Calculated properties

Calculations on MnRu [Pm-3m] with r²SCAN yield a modulus of elasticity in shear of 113 GPa and an E of 287 GPa.